DFT results

When Cmcm Hf3AlN(010) on Fm-3m K2O(110) is calculated with r²SCAN+rVV10 with HSE06 band edges (remark: this method failed a lab check: a barrier's change between two metals on one substrate), the electron barrier is 0.390 eV and the hole barrier is 2.83 eV.
When orthorhombic dinickel silicide (001) deposited on tetragonal magnesium fluoride (100) is calculated with r²SCAN+rVV10 with HSE06 band edges (remark: this method failed a lab check: a barrier's change between two metals on one substrate), the electron barrier is 2.87 eV and the hole barrier is 6.77 eV.
We ran r²SCAN+rVV10 with HSE06 band edges on P63/mmc Ti2AlN(0001) on Fm-3m BaO(100) (remark: this method failed a lab check: a barrier's change between two metals on one substrate) and found that its electron barrier is 1.08 eV and its hole barrier is 2.15 eV.
We ran r²SCAN+rVV10 with HSE06 band edges on tetragonal MnIr (112) deposited on orthorhombic silicon disulfide (010) (remark: this method failed a lab check: a barrier's change between two metals on one substrate) and found that its electron barrier is 2.37 eV and its hole barrier is 1.51 eV.
We ran r²SCAN+rVV10 with HSE06 band edges on ML zirconium disulfide contacted by yttrium (0001) (remark: the sheet didn't stay whole; this method failed a lab check: a barrier's change between two contacts, against spectra) and found that its electron barrier is 0.511 eV and its hole barrier is 1.47 eV.
When the CdZnTe$_2$ (110)/Sc$_3$Si$_5$ interface is calculated with r²SCAN with HSE06 band edges (remark: this method failed a lab check: a barrier's change between two contacts on one III–V crystal; this method failed a lab check: a barrier's change between two nitrides or other such compounds on Si or Ge), the electron barrier is 0.413 eV and the hole barrier is 1.06 eV.
When face-centered cubic platinum (100) deposited on pyroxene-type BiGaO$_3$ (100), fit 3 is calculated with r²SCAN+rVV10 with HSE06 band edges (remark: this method failed a lab check: a barrier's change between two metals on one substrate), the electron barrier is 0.969 eV and the hole barrier is 1.97 eV.
We ran r²SCAN+rVV10 with HSE06 band edges on face-centered cubic silver (100) deposited on cubic strontium sulfide (100), fit 2 (remark: this method failed a lab check: a barrier's change between two metals on one substrate) and found that its electron barrier is 1.06 eV and its hole barrier is 2.35 eV.
When antimony (0001) on TiO2-terminated strontium titanate (001) is calculated with r²SCAN+rVV10 with HSE06 band edges, the electron barrier is 1.13 eV.
When hexagonal vanadium aluminum carbide (0001) deposited on cubic zirconia (110) is calculated with r²SCAN+rVV10 with HSE06 band edges (remark: this method failed a lab check: a barrier's change between two metals on one substrate), the electron barrier is 0.518 eV and the hole barrier is 4.48 eV.
We ran r²SCAN+rVV10 with HSE06 band edges on full-Heusler Co$_2$FeAl (110) deposited on tetragonal copper indium diselenide (110) (remark: this method failed a lab check: a barrier's change between two metals on one substrate) and found that its electron barrier is -0.376 eV and its hole barrier is 1.12 eV.
When tetragonal pentamolybdenum trisilicide (100) deposited on cubic barium zirconate (100) is calculated with r²SCAN+rVV10 with HSE06 band edges (remark: this method failed a lab check: a barrier's change between two metals on one substrate), the electron barrier is 1.22 eV and the hole barrier is 3.46 eV.